Calculated properties

1. amorphous organosilicate dielectric (SiCOH) averaging 0.33 methyl groups per silicon atom (simulated as Si30C10O55H30), one HCl molecule, in the limiting constriction of one cell, whose centre lies 1.07 Å from the nearest atom of the undistorted network, shortest contact 1.76 Å for H···O: PBE0-D3(BJ) on r2SCAN+rVV10 geometries (remark: not checked against measurements; the glass is a bond-switching model; one of the path's saddles is unconfirmed, so the barrier may be too low; the top is approximate, as no saddle converged) percolation barrier for permeation through the glass, measured from the free gas 0.30 eV, diffusion energy barrier ΔE_diff (top of the easiest pathway through the glass, with the lowest-energy site as zero) 0.74 eV
2. the reaction Ti(C6H6)2(g) + NH3(g) → TiN(s) + 2 C6H6(g) + 3/2 H2(g): optB88-vdW//rev-vdW-DF2 (remark: this method missed its lab check, putting depositions too far uphill) reaction energy from total electronic energies -3.05 eV, reaction free energy ΔG(T = 200 °C, p_i = 1 bar for each gas) -4.11 eV, reaction free energy ΔG(T = 300 °C, p_i = 1 bar for each gas) -4.27 eV, reaction free energy ΔG(T = 400 °C, p_i = 1 bar for each gas) -4.43 eV